- PdNiSn4 (space group P21/c), (010) surface, 10.4 Å film: HSE (remark: doubtful: it includes the strain energy of another functional's geometry) E_surf 0.68 J m-2
- (11-20) CaZnPH surface (space group P63mc), 6.0 Å film: BLYP (remark: doubtful: it includes the strain energy of another functional's geometry) E_surf 0.64 J m-2
- (110) TiRhCoZn surface (space group F-43m), 10.4 Å film: r²SCAN E_surf 2.36 J m-2
- FeIr2Pd (space group R3m), (11-20) surface, 5.4 Å film: HISS (remark: doubtful: it includes the strain energy of another functional's geometry) E_surf 2.34 J m-2
- (110) AuAlS2 surface (space group P2/c), 9.4 Å film: HISS (remark: doubtful: it includes the strain energy of another functional's geometry) E_surf 0.66 J m-2
- (100) K3VO4 surface (space group I-42m), 8.3 Å film: PET-OMat-S+D3(BJ) (machine-learned potential) E_surf 0.61 J m-2
- (100) Sr2MgZnBi4 surface (space group I-4m2), 9.1 Å film: r²SCAN+SOC (remark: doubtful: it includes the strain energy of another functional's geometry) E_surf 0.48 J m-2
- (100) SrAuGa2Sn surface (space group Imm2), 6.5 Å film: r²SCAN E_surf 0.78 J m-2